Computed values

According to rev-vdW-DF2, ZrTiWTe6 in P312 has a formation energy of -0.47 eV/atom.